Simulation summary

[r2SCAN] reidite (ZrSiO4) (space group I41/a), (103) surface: surface energy per unit area = 1.43 J/m²
[r2SCAN+rVV10] CsAuTeS2 (space group C2/m): volume = 30.9 A^3/atom
[HSE06+D3] cadmium tin sulfide Cd2Sn3S8 (space group R-3m): total magnetic moment per atom = 0.00 μB per atom
[r2SCAN] TlCaVO5 (space group C2/c): total magnetic moment per atom = 0.00 μB per atom
[r2SCAN] lithium calcium oxide Li2CaO2 (space group P63/mmc): total magnetic moment per atom = 0.00 μB per atom
[r2SCAN] (0001)-oriented HgMnTeO6 surface (space group P-31c): E_ads (H2O, metal/metalloid ion site) = -1.11 eV, E_ads (NH3, metal/metalloid ion site) = -1.62 eV, ΔΔE_ads(H2O − NH3) at a metal/metalloid ion site = 0.51 eV
[the study of adsorption in HSE06 (starting from r2SCAN's structures)] strontium copper gold oxide SrCuAuO4 (space group C2/c), (010) slab, slab: large: HSE06 adsorption energy of OH = 0.73 eV
[r2SCAN] platinum aluminum silicide Pt2Al2Si (space group P-3m1): compression modulus = 166 GPa